Relaxed structures from a DFT study of interstitial Be at the Sb core of the 90° Shockley partial in GaSb (F-43m)

They can include metastable forms and reference structures, such as a clean host or a free molecule. Learned potentials proposed many of the starting structures, and made any amorphous part.

The defect in the dipole's cell (BeGa288Sb288, charge -3, net moment 1 μB), relaxed in r2SCAN:
577
Lattice="21.2393 -21.3152 0.0118 23.7565 21.3152 -0.032 0 0 17.3492" pbc="T T T"
Sb 22.128 -18.213 0.032
Ga 24.598 -17.311 0.024
Sb 16.966 -14.66 0.011
Sb 24.494 -14.653 0.013
Ga 19.473 -13.766 0.013
Ga 26.958 -13.714 0.003
Sb 11.878 -11.119 0.014
Sb 19.439 -11.101 0.011
Ga 21.948 -10.215 0.005
Sb 21.978 -7.555 0.005
Ga 16.976 -6.655 0
Ga 24.485 -6.66 -0.003
Ga 9.306 -6.63 0.019
Sb 9.215 -3.964 0.025
Sb 17.096 -3.993 -0.005
Sb 24.598 -4.002 -0.002
Ga 4.159 -3.111 0.031
Ga 19.646 -3.116 -0.001
Sb 19.996 -0.468 -0.001
Sb 41.391 -0.469 0.019
Sb 27.419 -0.449 -0.001
Ga 38.872 0.382 0.041
Sb 38.33 3.026 -0.013
Sb 22.851 3.096 -0.004
Sb 30.443 3.066 0.005
Sb 15.516 3.233 -0.001
Ga 33.075 3.868 0.017
Ga 25.382 3.995 -0.002
Ga 40.82 3.989 -0.021
Ga 17.995 4.053 -0.003
Sb 33.092 6.572 0.008
Sb 18.068 6.685 -0.006
Sb 25.504 6.655 -0.005
Ga 28.032 7.53 0.002
Ga 35.623 7.493 -0.01
Ga 20.554 7.564 -0.008
Sb 20.577 10.21 -0.005
Sb 28.067 10.197 -0.003
Ga 15.609 11.072 0.008
Ga 23.067 11.102 -0.007
Ga 30.586 11.083 0.001
Sb 15.577 13.708 0.028
Sb 23.03 13.756 -0.003
Sb 30.559 13.755 -0.006
Ga 18.054 14.592 0.018
Ga 25.523 14.646 -0.005
Sb 25.423 17.302 -0.002
Ga 20.402 18.184 0.009
Sb 39.202 -4.088 0.058
Sb 3.82 -0.452 0.128
Ga 1.292 0.448 0.078
Ga 8.608 0.427 0.085
Ga 14.94 0.676 0.346
Ga 12.655 0.665 1.346
Sb 13.225 -3.87 2.006
Ga 35.234 0.239 1.97
Sb 11.875 3.157 2.026
Sb 30.637 -11.079 2.135
Ga 33.138 -10.249 2.143
Sb 33.125 -7.621 2.143
Ga 28.195 -6.7 2.149
Ga 13.171 -6.561 2.096
Sb 28.268 -4.058 2.146
Ga 30.755 -3.212 2.15
Ga 15.852 -3.053 2.144
Sb 31.045 -0.595 2.125
Sb 34.539 2.934 2.095
Ga 7.036 4.059 2.127
Ga 14.285 4.151 2.13
Ga 9.423 7.607 2.092
Sb 18.375 -18.204 2.188
Ga 20.863 -17.308 2.193
Sb 20.747 -14.652 2.182
Sb 28.197 -14.616 2.154
Ga 15.698 -13.761 2.184
Ga 23.238 -13.767 2.177
Sb 15.67 -11.084 2.172
Sb 23.194 -11.112 2.171
Ga 10.624 -10.181 2.188
Ga 18.187 -10.198 2.183
Ga 25.682 -10.216 2.169
Sb 25.701 -7.569 2.164
Sb 10.635 -7.479 2.181
Sb 18.214 -7.53 2.188
Ga 20.739 -6.658 2.177
Ga 35.577 -6.673 2.199
Sb 5.466 -3.976 2.206
Sb 20.854 -3.998 2.184
Sb 35.508 -4.02 2.242
Ga 23.379 -3.1 2.167
Ga 37.969 -3.138 2.217
Ga 7.971 -3.026 2.24
Sb 16.403 -0.437 2.244
Sb 23.664 -0.448 2.182
Ga 18.895 0.438 2.202
Ga 26.193 0.458 2.155
Ga 42.557 0.462 2.185
Sb 4.603 3.099 2.182
Sb 19.146 3.094 2.167
Sb 26.62 3.098 2.167
Ga 37.029 3.949 2.154
Ga 21.644 3.994 2.169
Ga 29.202 3.952 2.183
Sb 29.295 6.629 2.17
Sb 36.948 6.628 2.154
Sb 21.764 6.651 2.162
Sb 14.351 6.761 2.159
Ga 31.847 7.484 2.182
Ga 16.848 7.563 2.161
Ga 24.267 7.551 2.163
Sb 16.858 10.193 2.162
Sb 24.309 10.211 2.163
Sb 31.87 10.184 2.167
Ga 19.337 11.082 2.168
Ga 26.816 11.106 2.164
Sb 19.302 13.722 2.178
Sb 26.795 13.769 2.166
Ga 21.771 14.637 2.166
Ga 29.302 14.673 2.168
Sb 21.666 17.289 2.169
Ga 24.134 18.19 2.163
Sb 23.817 20.851 2.183
Sb 37.761 -0.479 2.262
Ga 5.117 0.458 2.275
Sb 7.702 -0.36 2.43
Be 33.271 -0.238 2.771
Sb 12.663 -0.383 3.875
Ga 12.078 -2.98 4.23
Ga 10.672 4.114 4.226
Sb 10.659 6.743 4.246
Sb 24.479 -14.664 4.348
Ga 26.956 -13.772 4.338
Sb 19.453 -11.098 4.347
Sb 26.903 -11.128 4.334
Ga 29.385 -10.255 4.314
Ga 14.393 -10.171 4.333
Ga 21.957 -10.217 4.343
Sb 21.985 -7.56 4.339
Sb 29.373 -7.628 4.322
Sb 14.407 -7.475 4.307
Ga 31.873 -6.843 4.319
Ga 24.486 -6.663 4.333
Sb 31.846 -4.238 4.318
Sb 24.595 -4.01 4.328
Ga 27.099 -3.118 4.316
Sb 27.366 -0.468 4.321
Ga 29.889 0.355 4.284
Sb 30.483 2.987 4.321
Sb 15.431 3.099 4.275
Sb 22.858 3.097 4.338
Sb 38.373 3.112 4.338
Sb 8.207 3.228 4.332
Ga 33.172 3.735 4.291
Ga 17.92 3.977 4.328
Ga 25.388 4 4.331
Ga 40.869 4.017 4.335
Sb 33.125 6.487 4.321
Sb 18.037 6.63 4.324
Sb 25.515 6.665 4.328
Ga 20.526 7.528 4.33
Ga 35.636 7.487 4.323
Ga 13.131 7.613 4.325
Ga 28.042 7.554 4.324
Sb 13.122 10.235 4.322
Sb 20.564 10.179 4.331
Sb 28.092 10.227 4.327
Ga 15.618 11.073 4.318
Ga 23.05 11.089 4.33
Ga 30.618 11.133 4.324
Sb 15.594 13.705 4.318
Sb 23.019 13.744 4.333
Sb 30.625 13.824 4.327
Ga 18.058 14.622 4.338
Ga 25.507 14.639 4.331
Sb 25.399 17.294 4.334
Ga 20.426 18.199 4.341
Sb 22.122 -18.211 4.367
Ga 24.597 -17.314 4.362
Sb 16.994 -14.639 4.353
Ga 19.495 -13.758 4.355
Sb 11.882 -11.123 4.352
Ga 16.953 -6.615 4.357
Ga 9.392 -6.511 4.36
Sb 39.219 -4.047 4.358
Sb 17.037 -3.943 4.368
Sb 9.417 -3.798 4.367
Ga 4.124 -3.118 4.361
Ga 19.61 -3.095 4.353
Sb 3.778 -0.458 4.369
Sb 19.954 -0.447 4.435
Sb 41.42 -0.449 4.373
Ga 15.147 0.426 4.393
Ga 22.493 0.449 4.383
Ga 1.267 0.452 4.365
Ga 38.932 0.491 4.381
Ga 34.255 -3.269 4.478
Ga 8.801 0.663 4.705
Sb 33.655 -0.711 5.024
Ga 11.08 0.655 5.705
Sb 31.099 -0.704 6.378
Sb 11.822 3.147 6.374
Ga 9.427 7.576 6.438
Ga 20.864 -17.315 6.544
Sb 20.746 -14.657 6.531
Sb 28.186 -14.617 6.524
Ga 15.707 -13.754 6.518
Ga 23.237 -13.775 6.524
Sb 15.676 -11.081 6.5
Sb 23.186 -11.12 6.516
Sb 30.631 -11.105 6.48
Ga 10.626 -10.186 6.519
Ga 18.195 -10.204 6.514
Ga 25.673 -10.229 6.502
Ga 33.12 -10.245 6.507
Sb 25.684 -7.583 6.505
Sb 33.111 -7.626 6.51
Sb 10.634 -7.486 6.525
Sb 18.227 -7.541 6.508
Ga 35.608 -6.805 6.515
Ga 20.75 -6.664 6.509
Ga 28.175 -6.724 6.495
Ga 13.167 -6.564 6.497
Sb 35.576 -4.189 6.541
Sb 28.214 -4.087 6.499
Sb 5.435 -4.005 6.518
Sb 20.871 -4.007 6.505
Sb 13.213 -3.871 6.487
Ga 30.697 -3.299 6.479
Ga 7.928 -3.054 6.515
Ga 23.398 -3.108 6.505
Ga 37.966 -3.14 6.506
Sb 23.732 -0.46 6.522
Sb 37.726 -0.473 6.475
Ga 26.243 0.459 6.506
Ga 42.596 0.462 6.549
Sb 34.544 3.046 6.536
Sb 4.59 3.107 6.526
Sb 19.116 3.083 6.503
Sb 26.634 3.102 6.489
Ga 14.306 4.014 6.461
Ga 21.627 3.981 6.498
Ga 29.212 3.961 6.456
Ga 37.065 3.98 6.522
Ga 7.036 4.063 6.529
Sb 21.756 6.641 6.498
Sb 29.297 6.635 6.48
Sb 36.956 6.649 6.5
Sb 14.33 6.664 6.476
Ga 16.819 7.534 6.484
Ga 24.259 7.543 6.492
Ga 31.85 7.484 6.462
Sb 16.843 10.175 6.483
Sb 24.303 10.203 6.496
Sb 31.87 10.183 6.48
Ga 19.325 11.073 6.493
Ga 26.808 11.094 6.491
Sb 19.298 13.719 6.496
Sb 26.78 13.755 6.496
Ga 21.77 14.639 6.501
Ga 29.284 14.652 6.487
Sb 21.673 17.293 6.508
Ga 24.143 18.197 6.511
Sb 23.878 20.864 6.537
Sb 18.377 -18.208 6.55
Ga 15.803 -3.012 6.561
Sb 7.344 -0.436 6.624
Ga 4.862 0.445 6.583
Ga 18.652 0.444 6.593
Sb 16.053 -0.35 6.746
Ga 35.242 0.469 6.717
Sb 11.077 -0.415 8.208
Ga 29.402 -10.22 8.649
Sb 14.442 -7.527 8.644
Ga 11.71 -3.01 8.557
Sb 27.501 -0.461 8.627
Ga 30.081 0.421 8.617
Sb 30.471 3.067 8.621
Ga 10.685 4.091 8.562
Sb 33.097 6.588 8.644
Sb 10.648 6.718 8.607
Ga 28.031 7.532 8.648
Ga 13.131 7.569 8.644
Ga 30.586 11.084 8.647
Sb 22.119 -18.218 8.721
Ga 24.591 -17.318 8.707
Sb 16.968 -14.659 8.698
Sb 24.485 -14.662 8.694
Ga 19.474 -13.766 8.7
Ga 26.949 -13.727 8.683
Sb 11.882 -11.116 8.694
Sb 19.44 -11.101 8.691
Sb 26.912 -11.089 8.675
Ga 14.403 -10.208 8.674
Ga 21.948 -10.216 8.686
Sb 21.979 -7.555 8.686
Sb 29.411 -7.584 8.662
Ga 16.979 -6.654 8.68
Ga 24.486 -6.662 8.68
Ga 31.903 -6.733 8.679
Ga 9.306 -6.63 8.693
Sb 31.932 -4.105 8.66
Sb 39.205 -4.071 8.662
Sb 9.215 -3.964 8.7
Sb 17.099 -3.992 8.674
Sb 24.598 -4.002 8.684
Ga 34.422 -3.287 8.718
Ga 4.157 -3.111 8.709
Ga 19.65 -3.114 8.68
Ga 27.109 -3.105 8.676
Sb 20 -0.466 8.68
Sb 41.365 -0.47 8.688
Ga 22.517 0.447 8.67
Ga 38.838 0.376 8.711
Sb 38.34 3.031 8.691
Sb 8.27 3.106 8.665
Sb 22.853 3.096 8.665
Sb 15.514 3.234 8.672
Ga 33.087 3.892 8.655
Ga 25.384 3.996 8.652
Ga 40.829 3.989 8.692
Ga 17.992 4.055 8.668
Sb 18.065 6.687 8.658
Sb 25.504 6.656 8.659
Ga 35.634 7.496 8.67
Ga 20.551 7.564 8.664
Sb 13.123 10.195 8.651
Sb 20.576 10.209 8.664
Sb 28.067 10.199 8.658
Ga 15.62 11.032 8.659
Ga 23.065 11.104 8.665
Sb 15.599 13.654 8.669
Sb 23.029 13.758 8.67
Sb 30.558 13.756 8.656
Ga 18.052 14.604 8.654
Ga 25.521 14.648 8.67
Sb 25.422 17.304 8.677
Ga 20.407 18.186 8.67
Sb 3.805 -0.453 8.814
Ga 1.27 0.443 8.779
Ga 8.608 0.427 8.763
Sb 34.922 -0.732 8.995
Ga 14.938 0.676 9.021
Ga 12.655 0.664 10.022
Sb 13.225 -3.868 10.682
Sb 11.875 3.154 10.701
Sb 28.193 -14.622 10.832
Sb 30.627 -11.093 10.816
Ga 33.123 -10.265 10.833
Ga 25.687 -10.204 10.848
Sb 25.717 -7.553 10.846
Sb 33.113 -7.642 10.839
Ga 28.213 -6.665 10.832
Ga 13.171 -6.559 10.773
Sb 28.314 -4.013 10.836
Ga 37.987 -3.197 10.833
Ga 15.852 -3.051 10.82
Ga 30.816 -3.143 10.837
Sb 37.507 -0.598 10.778
Sb 31.119 -0.496 10.838
Sb 23.709 -0.449 10.846
Ga 26.262 0.45 10.803
Sb 19.148 3.102 10.841
Sb 26.621 3.1 10.816
Ga 36.905 3.788 10.849
Ga 21.648 3.998 10.841
Ga 29.189 3.967 10.8
Ga 7.034 4.054 10.805
Ga 14.285 4.148 10.806
Sb 36.88 6.519 10.835
Sb 29.289 6.642 10.813
Sb 21.764 6.655 10.836
Sb 14.353 6.756 10.835
Ga 31.828 7.526 10.81
Ga 9.418 7.597 10.772
Ga 16.852 7.551 10.832
Ga 24.269 7.551 10.833
Sb 16.864 10.176 10.828
Sb 24.308 10.211 10.836
Sb 31.861 10.211 10.82
Ga 19.335 11.087 10.832
Ga 26.817 11.1 10.832
Sb 19.294 13.729 10.829
Sb 26.792 13.764 10.839
Ga 21.765 14.636 10.837
Ga 29.302 14.665 10.838
Sb 21.657 17.286 10.84
Ga 24.124 18.188 10.841
Sb 18.362 -18.225 10.892
Ga 20.851 -17.317 10.885
Sb 20.74 -14.66 10.867
Ga 15.641 -13.826 10.865
Ga 23.233 -13.767 10.858
Sb 15.645 -11.13 10.853
Sb 23.197 -11.11 10.851
Ga 10.625 -10.178 10.863
Ga 18.166 -10.224 10.862
Sb 10.635 -7.477 10.856
Sb 18.206 -7.548 10.867
Ga 35.607 -6.836 10.86
Ga 20.733 -6.667 10.857
Sb 35.583 -4.236 10.877
Sb 5.464 -3.983 10.881
Sb 20.857 -4.003 10.865
Ga 23.385 -3.1 10.852
Ga 7.968 -3.029 10.915
Sb 16.404 -0.435 10.918
Ga 18.894 0.445 10.878
Ga 42.473 0.429 10.9
Sb 34.255 2.969 10.856
Sb 4.603 3.094 10.86
Sb 23.764 20.844 10.876
Ga 33.621 0.342 10.957
Ga 5.112 0.453 10.955
Sb 7.698 -0.363 11.105
Sb 12.666 -0.384 12.549
Ga 12.077 -2.98 12.904
Sb 15.435 3.1 12.949
Ga 10.673 4.108 12.901
Sb 10.659 6.735 12.922
Sb 22.133 -18.214 13.043
Ga 24.605 -17.307 13.037
Sb 16.947 -14.697 13.031
Sb 24.489 -14.654 13.024
Ga 19.457 -13.788 13.033
Ga 26.965 -13.752 13.013
Sb 11.879 -11.13 13.027
Sb 19.437 -11.122 13.023
Sb 26.924 -11.102 13.01
Ga 14.385 -10.18 13.008
Ga 21.946 -10.227 13.019
Ga 29.406 -10.207 12.989
Sb 21.987 -7.566 13.016
Sb 29.422 -7.567 12.999
Sb 14.405 -7.482 12.981
Ga 24.491 -6.657 13.011
Ga 31.916 -6.716 13
Ga 16.948 -6.62 13.032
Ga 9.389 -6.511 13.034
Sb 31.98 -4.081 12.998
Sb 39.224 -4.082 13.003
Sb 24.616 -4.001 13.01
Sb 17.035 -3.945 13.042
Sb 9.416 -3.799 13.041
Ga 34.441 -3.176 13.009
Ga 4.118 -3.127 13.036
Ga 19.607 -3.093 13.026
Ga 27.127 -3.098 13.003
Sb 34.941 -0.599 12.978
Sb 3.767 -0.466 13.042
Sb 27.417 -0.446 12.995
Ga 38.661 0.322 13.013
Ga 1.253 0.443 13.038
Ga 22.513 0.448 13.043
Ga 29.931 0.458 12.983
Sb 38.274 2.989 13.03
Sb 22.866 3.098 13.008
Sb 30.403 3.091 12.994
Sb 8.209 3.223 13.007
Ga 40.784 3.948 13.017
Ga 17.923 3.984 13.005
Ga 25.4 3.996 12.999
Ga 32.995 3.96 12.988
Sb 18.037 6.638 13.007
Sb 33.065 6.632 12.995
Sb 25.519 6.661 12.999
Ga 20.527 7.537 13.005
Ga 28.048 7.546 12.994
Ga 35.62 7.477 12.999
Ga 13.131 7.602 13.002
Sb 13.124 10.22 13
Sb 20.558 10.19 13.005
Sb 28.091 10.221 12.998
Ga 15.633 11.018 13.002
Ga 23.049 11.088 13.005
Ga 30.615 11.13 12.999
Sb 15.619 13.63 13.001
Sb 23.011 13.743 13.008
Sb 30.623 13.82 13.001
Ga 18.061 14.599 13.004
Ga 25.503 14.631 13.006
Sb 25.39 17.287 13.01
Ga 20.419 18.19 13.016
Sb 41.273 -0.483 13.082
Sb 19.967 -0.445 13.102
Ga 15.149 0.427 13.067
Ga 8.805 0.659 13.378
Ga 11.083 0.654 14.379
Ga 33.601 0.384 14.97
Sb 11.825 3.144 15.049
Sb 30.631 -11.103 15.15
Sb 35.596 -4.254 15.137
Sb 31.102 -0.481 15.144
Sb 34.239 2.996 15.137
Ga 14.309 4.011 15.136
Ga 9.427 7.577 15.109
Sb 18.371 -18.225 15.207
Ga 20.859 -17.317 15.207
Sb 20.747 -14.658 15.199
Sb 28.189 -14.615 15.196
Ga 15.638 -13.826 15.19
Ga 23.24 -13.765 15.194
Sb 15.644 -11.132 15.171
Sb 23.2 -11.107 15.188
Ga 10.623 -10.184 15.193
Ga 18.167 -10.235 15.186
Ga 25.691 -10.2 15.175
Ga 33.113 -10.244 15.172
Sb 18.213 -7.563 15.179
Sb 33.112 -7.624 15.17
Sb 10.633 -7.485 15.198
Sb 25.72 -7.547 15.178
Ga 35.614 -6.851 15.17
Ga 20.738 -6.676 15.18
Ga 28.217 -6.653 15.167
Ga 13.165 -6.563 15.169
Sb 5.436 -4.012 15.193
Sb 20.864 -4.015 15.175
Sb 28.318 -4.002 15.172
Sb 13.212 -3.87 15.159
Ga 38.015 -3.276 15.205
Ga 7.928 -3.057 15.188
Ga 23.392 -3.11 15.174
Ga 30.822 -3.131 15.154
Ga 15.801 -3.01 15.233
Sb 23.733 -0.461 15.188
Ga 4.868 0.444 15.245
Ga 42.566 0.439 15.191
Ga 26.245 0.461 15.175
Sb 4.597 3.107 15.196
Sb 19.121 3.086 15.178
Sb 26.621 3.106 15.18
Ga 36.892 3.804 15.18
Ga 21.635 3.983 15.171
Ga 29.184 3.984 15.184
Ga 7.04 4.065 15.201
Sb 36.874 6.529 15.174
Sb 21.759 6.644 15.171
Sb 14.334 6.659 15.153
Sb 29.286 6.652 15.177
Ga 16.82 7.536 15.176
Ga 24.266 7.538 15.169
Ga 31.83 7.518 15.187
Sb 16.843 10.176 15.189
Sb 24.304 10.199 15.171
Sb 31.861 10.206 15.176
Ga 19.324 11.079 15.177
Ga 26.812 11.084 15.17
Sb 19.289 13.725 15.184
Sb 26.78 13.747 15.171
Ga 21.764 14.635 15.182
Ga 29.284 14.643 15.165
Sb 21.659 17.287 15.188
Ga 24.132 18.193 15.187
Sb 23.862 20.859 15.206
Sb 37.606 -0.669 15.328
Sb 7.348 -0.44 15.294
Ga 18.658 0.446 15.26
Sb 16.057 -0.349 15.417
Sb 35.076 -0.643 16.853
Sb 11.078 -0.416 16.882
Ga 11.711 -3.011 17.231
Ga 10.687 4.093 17.235
Sb 26.926 -11.073 17.346
Ga 14.399 -10.21 17.34
Ga 29.417 -10.194 17.317
Sb 29.438 -7.552 17.328
Sb 14.44 -7.529 17.313
Ga 31.933 -6.679 17.331
Sb 31.999 -4.036 17.326
Ga 34.505 -3.204 17.278
Ga 27.107 -3.099 17.334
Ga 22.51 0.448 17.335
Ga 29.954 0.435 17.318
Sb 8.271 3.107 17.338
Sb 10.65 6.721 17.278
Ga 13.134 7.572 17.314
Sb 13.125 10.2 17.315
